Simulation summary

* amorphous InGaZnO4 (cooled at 270 K/ps), Ga atom (bonded to 5 O; to 4 O without the defect; 2.65 Å from the defect) at interstitial H (charge -1; as a hydroxyl; nearest metals Ga at 2.6 Å, Zn at 2.6 Å, Ga at 2.7 Å, Zn at 2.7 Å and In at 3.0 Å): r²SCAN (remark: such values missed their lab check; a learned potential made the glass; it may ionize in a larger cell; metals trap two of the electrons, and in HSE06 such forms are almost never as stable as charge +1; includes a lasting rearrangement of the glass; the sign means little, as η is near 1) quadrupole interaction constant C_Q of the ⁷¹Ga nucleus 9.6 MHz, EFG tensor asymmetry 0.92